CrFCl2 [Immm], +2% biaxial strain in the (001) plane by r2SCAN+rVV10 → mh* (harmonic average over directions) 1.972 m₀, maximum spin magnetic moment on a single atom 2.922 μ_B, energy difference ΔE with respect to the unstrained lattice 7.859 meV/atom, average in-plane stress (tensile positive) 3.423 GPa
CsLi2Cl3 [P-4m2] by r2SCAN-L (remark: doubtful) → mh* (harmonic average over directions) 2.282 m₀
TiSi₂O₆ [C2, No. 5] by PBEsol → mh* (harmonic average over directions) 2.742 m₀
Bi₂Sb₂STe₅ [R3m, No. 160], +1% uniaxial strain along [11-20] by LDA → mh* (harmonic average over directions) 0.198 m₀
C₂₀H₁₀N₂ [P-1, No. 2], at 3 GPa by rVV10 (remark: doubtful) → mh* (harmonic average over directions) 2.439 m₀
Ga₂Al₃AsSb₄ [Cm, No. 8], -2% uniaxial strain along [010] by r²SCAN → mh* (harmonic average over directions) 0.155 m₀, energy difference ΔE with respect to the unstrained lattice 3.297 meV/atom, uniaxial stress (+ tensile, − compressive) -1.883 GPa
F [Fmmm] by r2SCAN+D3(BJ) (remark: doubtful) → mh* (harmonic average over directions) 2.992 m₀
NaGaSe2 [Ibam], on the lattice of AgGaSe2 by r2SCAN+D3(BJ) → mh* (harmonic average over directions) 0.569 m₀
La₂STeH₂ [P-3m1, No. 164], +3% uniaxial strain along [1-100], other dimensions held by PBEsol+D3(BJ) (remark: doubtful) → mh* (harmonic average over directions) 0.626 m₀
Al5GaP5As [Pmm2], +2.25% shear strain between [001] and [010] by SCAN+rVV10 → mh* (harmonic average over directions) 0.341 m₀
CuAlSeS [P-4, No. 81] by PBEsol → mh* (harmonic average over directions) 0.523 m₀
C8H8N2O2 [C2/c] by r2SCAN+D3(BJ) (remark: doubtful) → mh* (harmonic average over directions) 3.749 m₀
CsHS [P2₁/m, No. 11] by r²SCAN (remark: doubtful) → mh* (harmonic average over directions) 1.315 m₀
FrCsMnF₅ [Pmmm, No. 47] by r²SCAN → mh* (harmonic average over directions) 2.759 m₀, arithmetic mean of the Voigt and Reuss shear moduli 12.99 GPa, aggregate Young's modulus Y (VRH) 32.91 GPa, maximum spin magnetic moment on a single atom 3.413 μ_B, Poisson's ratio from the Hill-averaged bulk and shear moduli 0.267, longitudinal sound velocity vl (polycrystalline) 2.942 km s⁻¹
BaPb₃S₄ [P4/mmm, No. 123] by r²SCAN → mh* (harmonic average over directions) 0.187 m₀
CaSc₂HfO₆ [P4/mmm, No. 123] by r²SCAN (remark: doubtful) → mh* (harmonic average over directions) 1.040 m₀
As₂Se₃ [C2/m, No. 12], at 1.5 GPa by LDA → mh* (harmonic average over directions) 0.233 m₀
BaAu₂O₂ [I4₁/amd, No. 141] by rSCAN → mh* (harmonic average over directions) 0.463 m₀
CsBe₄As₃ [P4/mmm, No. 123], -1.5% uniaxial strain along [001] by r²SCAN → mh* (harmonic average over directions) 0.280 m₀, energy difference ΔE with respect to the unstrained lattice 1.013 meV/atom, uniaxial stress (+ tensile, − compressive) -1.107 GPa
calcite-type MnCO₃ by r²SCAN (remark: doubtful) → mh* (harmonic average over directions) 3.507 m₀
Ca₄GaTaO₈ [Cmmm, No. 65] by mBJ (remark: doubtful) → mh* (harmonic average over directions) 1.944 m₀
MgPtO3 [P6322] by PBEsol → mh* (harmonic average over directions) 2.550 m₀, arithmetic mean of the Voigt and Reuss shear moduli 39.23 GPa, aggregate Young's modulus Y (VRH) 105.9 GPa, C11 166.7 GPa, C12 76.81 GPa
COSe [R3m, No. 160], at 4 GPa by r2SCAN+D3(BJ) → mh* (harmonic average over directions) 1.563 m₀
BaLuCuS2Se [Cmcm], on the lattice of BaLaCuS2Se by r²SCAN (remark: doubtful) → mh* (harmonic average over directions) 0.756 m₀
SrAlGeH [P3m1, No. 156], +2% biaxial strain in the (10-10) plane, other dimensions held by MS2 → mh* (harmonic average over directions) 0.246 m₀, energy difference ΔE with respect to the unstrained lattice 5.369 meV/atom, average in-plane stress (tensile positive) 2.311 GPa
N [Immm], at 1.5 GPa by HSE06+D3 (remark: doubtful) → mh* (harmonic average over directions) 4.224 m₀
β-Ga2Se3 [Cc], +3.6% shear strain between [100] and [010] by r²SCAN → mh* (harmonic average over directions) 0.403 m₀, energy difference ΔE with respect to the unstrained lattice 2.629 meV/atom, shear stress 0.924 GPa
AuPO₂ [Pm, No. 6] by r2SCAN+rVV10 (remark: doubtful: the gap is so narrow that the bands may be inverted) → mh* (harmonic average over directions) 0.223 m₀
ordered Cd₀.₈Mg₀.₂S [I-4m2, No. 119] by r²SCAN → mh* (harmonic average over directions) 0.464 m₀, arithmetic mean of the Voigt and Reuss shear moduli 17.83 GPa, aggregate Young's modulus Y (VRH) 48.75 GPa, C11 91.50 GPa, C12 37.98 GPa
cubic Hf3N4 [I-43d], -2.4% uniaxial strain along [111] by MGGAC → mh* (harmonic average over directions) 0.546 m₀
tetragonal SrZrO3 [I4/mcm], at 6 GPa by LDA (remark: doubtful) → mh* (harmonic average over directions) 0.846 m₀
2H-Si, +2.25% shear strain between [0001] and [1-100] by r²SCAN → mh* (harmonic average over directions) 0.260 m₀, energy difference ΔE with respect to the unstrained lattice 1.706 meV/atom, shear stress 1.205 GPa [observed: unstrained Si (Fd-3m): hole mass = 0.52 m_e (density-of-states, heavy and light bands, split-off band excluded)]